According to LDA, MgCdO2 in I-42d has an electron effective mass m* of 0.23 m_0.

At the r2SCAN level, Ag2AlBS4 in I-4, tetragonal shows an electron effective mass m* of 0.25 m_0.

According to SCAN, B3Ga2P5 in Imm2, orthorhombic has an electron effective mass m* of 0.32 m_0.

At the PBEsol level, AlBeGaSeTe3 in P1, triclinic shows an electron effective mass m* of 0.35 m_0.

According to r2SCAN, stannite Ag2CdGeSe4 in I-42m (remark: doubtful: the gap is so narrow that the bands may be inverted) has an electron effective mass m* of 0.05 m_0.

According to r2SCAN+D3(BJ), ordered LaHf0.5Zr0.5NO2 in C2, monoclinic has an electron effective mass m* of 0.67 m_0.

According to r2SCAN, O6SbScSr2 in I4/m, tetragonal has an electron effective mass m* of 0.60 m_0.

At the TASK level, AgAs2CuGa4S4 in C222, orthorhombic shows an electron effective mass m* of 0.18 m_0.

At the r2SCAN level, KLi2SeCl in I4mm shows an electron effective mass m* of 0.44 m_0.

At the HSE06 level, AgGeHgNaSSe3 in P1, triclinic shows an electron effective mass m* of 0.15 m_0.

At the LDA level, Pb3MgS4 in R-3m (remark: doubtful: the gap is so narrow that the bands may be inverted) shows an electron effective mass m* of 0.25 m_0.

At the HSE06 level, Cu2TlAlS3Se in P1 shows an electron effective mass m* of 0.17 m_0.

At the rMS-RPBEl level, AgBiF4 in P4/mmm shows an electron effective mass m* of 0.51 m_0.

At the HISS level, the sodium calcium lanthanum hydride NaCaLaH6 in P3, trigonal (remark: doubtful) shows an electron effective mass m* of 1.06 m_0.

According to r2SCAN, ordered Cs0.5Rb0.5NaSe in P4mm, tetragonal has an electron effective mass m* of 0.27 m_0.

At the MS-B86bl level, CsK4CuO2S in P4/mmm shows an electron effective mass m* of 0.75 m_0.

At the r2SCAN level, BaCsRbS4Th in P2/m, monoclinic shows an electron effective mass m* of 0.67 m_0.

According to r2SCAN, the silver mercury gallium sulfide AgHg2GaS4 in I-42m, tetragonal has an electron effective mass m* of 0.08 m_0.

According to r2SCAN, LuO4Sb in C2/m, monoclinic has an electron effective mass m* of 0.51 m_0.

At the optB86b-vdW level, CdSe2TeZn2 in Cmc2_1, orthorhombic shows an electron effective mass m* of 0.07 m_0.

At the WC level, the yttrium scandium indium nitride YScIn2N4 in P2/m, monoclinic shows an electron effective mass m* of 0.23 m_0.

According to r2SCAN, BiO6SbSnSr in R3, rhombohedral has an electron effective mass m* of 0.91 m_0.

At the HISS level, Sc4GaN5 in C2/m shows an electron effective mass m* of 0.34 m_0.

According to PBEsol+U+D3(BJ)-ATM, Zn6ZrO8 in Fm-3m has an electron effective mass m* of 0.22 m_0.